Computed values

C2 adsorbed on the Al-terminated Al3Ta(110) surface
functional: optB88-vdW//rev-vdW-DF2
remark: the same calculation in rev-vdW-DF2 missed its lab check
formation energy ΔEf with respect to gaseous CH4 and H2: 3.90 eV

O2 interstitial in melt-quenched amorphous InGaZnO4 (quench rate: 3 K/ps), adjacent to a void, where the charge 0 state is a triplet O2 molecule with no metal bound to either O, Fermi energy at the conduction band edge, relative to gaseous O2
functional: HSE06 (relaxed in HSE06)
remark: a learned potential made the glass; not checked against measurements, and a related check on crystals missed; without dispersion; one site in one model
formation energy at charge 0: 0.89 eV
formation energy at charge -1: 0.26 eV
formation energy at charge -2: -0.12 eV

BC on Ru(0001)
functional: RPBE//rev-vdW-DF2
remark: the same calculation in rev-vdW-DF2 missed its lab check
formation energy w.r.t. BH3(g) + CH4(g) + H2(g): 0.67 eV

SiCH3 adsorbed on the Si-terminated NbSi2(10-12) surface
functional: RPBE//rev-vdW-DF2
remark: the same calculation in rev-vdW-DF2 missed its lab check
formation energy w.r.t. CH4(g) + SiH4(g) + H2(g): -0.13 eV

CH2CHC(ads) on (Co,Si)-terminated CoSi(100) (Si precoverage = 15.4 atoms/nm²), surface cell area 1.17 nm²
functional: rev-vdW-DF2
remark: this method missed its lab check on clean surfaces
formation energy ΔEf with respect to gaseous CH4 and H2: 2.91 eV
shift in adsorption energy vs. the clean surface (positive if weaker): -0.29 eV

surface-bound Si(CH3)2(OC(CH3)(CHC(CH3)(O))) on Mo(110)
functional: optB88-vdW//rev-vdW-DF2
remark: the same calculation in rev-vdW-DF2 missed its lab check
formation energy with CH4(g), H2O(g), SiH4(g) and H2(g) as reference species: 1.75 eV

SiC adsorbed on CsCl-type RuSi(110) with Ru/Si termination
functional: rev-vdW-DF2
remark: this method missed its lab check
formation energy w.r.t. CH4(g) + SiH4(g) + H2(g): 1.86 eV

Sc(Me-amd) adsorbed on Sc/Si-terminated ScSi(010) (axes c < a < b), Me-amd: N,N'-dimethylacetamidinate
functional: optB88-vdW//rev-vdW-DF2
remark: the same calculation in rev-vdW-DF2 missed its lab check; the program warned about an electronic state
formation energy taking Sc(s), CH4(g), NH3(g) and H2(g) as the reference states: 2.15 eV

SiH3SiH2 on Cu(111)
functional: r2SCAN+rVV10//rev-vdW-DF2
remark: the same calculation in rev-vdW-DF2 missed its lab check
formation energy ΔEf with respect to gaseous SiH4 and H2: -1.31 eV

adsorbed CH3C(CH3)NC on Ni/Si-terminated NiSi(111)
functional: r2SCAN+rVV10//rev-vdW-DF2
remark: the same calculation in rev-vdW-DF2 missed its lab check
formation energy w.r.t. CH4(g) + NH3(g) + H2(g): 4.00 eV

one added water molecule (whole or as two hydroxyls) in amorphous In-Ga-Zn oxide (In:Ga:Zn = 4:1:1), mean over sites beside voids, Fermi level at the conduction band minimum, against water vapour
functional: HISS
remark: a learned potential made the glass; not checked against measurements, and a related check on crystals missed; without dispersion
formation energy (charge 0, as two hydroxyls): -1.45 eV
formation energy (charge 0, as a whole molecule): -0.60 eV

Me-amd adsorbed on Al/Ni-terminated NiAl(110) precovered with 4.3 CN per nm², 0.94 nm² cell, Me-amd: N,N'-dimethylacetamidinate
functional: rev-vdW-DF2
remark: this method missed its lab check on clean surfaces; the layer rearranges into a higher form than its reference, and a lower one may exist; the search may have missed a lower arrangement of the layer
formation energy w.r.t. CH4(g) + NH3(g) + H2(g): 2.93 eV
shift in adsorption energy vs. the clean surface (positive if weaker): -0.25 eV

one F atom replacing one O atom in amorphous Ga-Zn oxide (Ga:Zn atomic ratio 1:2), O site with original O–Zn bond lengths of 1.96, 1.97, 1.99 and 2.00 Å, EF at the CBM, referenced to ½F2 and ½O2
functional: DD-PBE0
remark: a learned potential made the glass; not checked against measurements; one site in one model
formation energy at charge +1: 0.09 eV
formation energy at charge -1: -0.12 eV

Ti(C2H5)(CH3)Cl2 adsorbed on the Al-terminated Al3Ti(110) surface
functional: optB88-vdW//rev-vdW-DF2
remark: the same calculation in rev-vdW-DF2 missed its lab check
formation energy taking Ti(s), CH4(g), HCl(g) and H2(g) as the reference states: -2.67 eV

cyclo-CCHCHCHCHCH adsorbed on Rh(111)
functional: optB88-vdW//rev-vdW-DF2
remark: the same calculation in rev-vdW-DF2 missed its lab check
formation energy ΔEf with respect to gaseous CH4 and H2: 5.25 eV

an O vacancy near the interface of Si4O5N2 on Si(001), 4.7 Å into the amorphous Si4O5N2 from interface 1, at a site bonded to 2 Si, Fermi level at the VBM of Si, against O2 molecules
functional: HSE06
remark: one site in one model; the defect moves or rebonds away from this site; probably a metastable form; not converged with the cell's size; not checked against measurements
formation energy of the defect with charge q = +2: 6.22 eV